Q: What does r²SCAN give for Y5LuRu4Ni2 (I4/mmm)?
A: The ΔE_f is -0.4 eV per atom.

Q: What does GGA-PBEsol give for MgNi2Pd2Pt4 (Imm2)?
A: The ΔE_f is -0.2 eV per atom.

Task: estimate the r²SCAN+SOC result for AlC2Hf (P4/mmm).
Answer: ΔE_f -0.2 eV per atom

Q: What does r²SCAN give for Y3Au3Ag3In2Ga (Imm2)?
A: The ΔE_f is -0.6 eV per atom.